* YBa2CsCl8 [P2/m]: r2SCAN+rVV10 ΔHf -2.75 eV atom⁻¹
* AlZr3C [Pm-3m]: r²SCAN ΔHf -0.60 eV atom⁻¹
* La3NiAl3Si2 [P-62m]: r²SCAN ΔHf -0.63 eV atom⁻¹
* CdLaRbO3 [P2_1/m]: r²SCAN ΔHf -2.22 eV atom⁻¹
* Ni12Sc2As7 [P-6]: r²SCAN ΔHf -0.51 eV atom⁻¹
* cementite-type Ni3C: r²SCAN ΔHf 0.11 eV atom⁻¹ [experiment: Ni3C (R-3c): formation enthalpy = 38.5 kJ/mol (298 K)]
* PtNiCa2O6 [C2/m]: r2SCAN+U ΔHf -1.80 eV atom⁻¹
* BiInRh [F-43m]: r²SCAN ΔHf -0.27 eV atom⁻¹
* Pu3AlCs2O12 [R-3m]: r²SCAN ΔHf -2.60 eV atom⁻¹
* Pu2Cs2Cl7 [Cmmm]: r2SCAN+U ΔHf -2.37 eV atom⁻¹
* Ga4AuPt3Y2 [P-4m2]: r²SCAN ΔHf -0.94 eV atom⁻¹
* AlPd5Ta [P4/mmm]: r²SCAN ΔHf -0.58 eV atom⁻¹
* VCr14Fe [Cmmm]: r²SCAN ΔHf 0.04 eV atom⁻¹
* IrNiPu [Imma]: r²SCAN ΔHf -0.55 eV atom⁻¹
* CuRbTe [P-6m2]: r2SCAN+rVV10 ΔHf -0.68 eV atom⁻¹
* Ni2CeSi2 [I4/mmm]: r²SCAN ΔHf -0.81 eV atom⁻¹
* Fe13O15 [P-1]: r2SCAN+U ΔHf -1.50 eV atom⁻¹
* Cs3Rb3Zn2O5 [Cm]: r²SCAN ΔHf -1.36 eV atom⁻¹
* Ga4CuNi5 [P4/mmm]: r²SCAN ΔHf -0.30 eV atom⁻¹
* AgCuCa3 [P2_1/m]: r²SCAN ΔHf -0.17 eV atom⁻¹
* HgC4N2H4Cl2 [C2/m]: r2SCAN+rVV10 ΔHf -0.18 eV atom⁻¹
* Bi3Sr9N2 [P-3m1]: r2SCAN+rVV10 ΔHf -0.95 eV atom⁻¹
* In2NiPbO6 [R3]: r2SCAN+U ΔHf -1.50 eV atom⁻¹
* FeTl2Cl4 [P2_1]: r2SCAN+U+rVV10 ΔHf -1.16 eV atom⁻¹
* Sm3GaO6 [Cmc21]: r²SCAN ΔHf -3.37 eV atom⁻¹
* FeMo2W8 [C2/m]: r²SCAN ΔHf 0.07 eV atom⁻¹
* Ru2MnScC [P4/mmm]: r²SCAN ΔHf -0.33 eV atom⁻¹
* PtCoY4 [C2/c]: r²SCAN ΔHf -0.48 eV atom⁻¹
* CrAlInF6 [C2]: r2SCAN+U ΔHf -2.98 eV atom⁻¹
* Sr2Pd2ZnGa [Ibam]: r²SCAN ΔHf -0.57 eV atom⁻¹
* GaZn4Au5 [P4/mmm]: r²SCAN ΔHf -0.18 eV atom⁻¹
* PdTaTi2 [P4/mmm]: r²SCAN ΔHf -0.32 eV atom⁻¹